DFT results

Within revPBE+D3(BJ), a neutral C-on-Ge antisite in Si$_2$CGe (P$\bar{4}$m2) (supercell of 32 atoms) is found to have a density of states within about 0.4 eV of the Fermi level of 0.152 states/eV per atom.
Within PBE+rVV10L, ordered NbMoSe$_3$Te$_{0.5}$S$_{0.5}$ (P3m1) is found to have a density of states within about 0.4 eV of the Fermi level of 0.448 states/eV per atom.
A neutral N interstitial defect in ordered Ta$_{0.5}$Nb$_{0.5}$C (P4/mmm) (supercell of 32 atoms) was studied in DFT (LDA), where its density of states within about 0.4 eV of the Fermi level equals 0.303 states/eV per atom.
Within PW91, ordered ScTa$_{0.5}$Nb$_{0.5}$Ru$_2$Si$_2$ (Pm) is found to have a density of states within about 0.4 eV of the Fermi level of 0.554 states/eV per atom.